Computed values

When ZrO2 (polar orthorhombic, No. 29) doped with Si and Ce on 3.12% and 3.12% of the cation sites respectively (no applied stress, random alloy modelled by one Zr30SiCeO64 SQS, single-domain, axis convention: 1 the longest axis, 3 parallel to P on the fluorite-referenced branch) is calculated with LDA (remark: not checked against measurements), the elastic constant C11 is 365 GPa, the elastic constant C22 is 384 GPa, the elastic constant C33 is 373 GPa, the elastic constant C23 is 137 GPa, the elastic constant C13 is 125 GPa and the elastic constant C12 is 152 GPa. When the entrance-channel complex of the gas-phase RuO(NH2)2F2 + NH3 → RuO(NH2)3F + HF protolysis (2S+1 = 1) is calculated with PBE0-D3(BJ)//ωB97X-D3(BJ) (remark: not checked against measurements), the enthalpy at 298 K relative to the separated reactants is -27.0 kJ/mol.